{"compound": "tetragonal ordered AlSb0.5As0.5", "space_group": "P-4m2", "system": "SL with (m, n) = (2, 2)", "method": "DFT-PBEsol", "bulk modulus [GPa]": 62}
{"compound": "GeSSe", "system": "sheet", "method": "DFT (LDA)", "ΔEf [eV per atom]": -0.20}
{"compound": "NbNI", "system": "sheet, two layers, parallel, I over Nb", "method": "rev-vdW-DF2", "DOS near EF (about ±0.2 eV) [states/eV per atom]": 0.545}
{"compound": "cubic ordered Ba0.5Sr0.5HfO3", "space_group": "Fm-3m", "method": "DFT-PBEsol", "a-axis length [angstrom]": 8.252, "density ρ [g/cm³]": 8.012, "mean nearest-neighbour (NN) spacing [angstrom]": 2.234, "mean Hf–neighbor distance (6 nearest neighbors) [angstrom]": 2.063}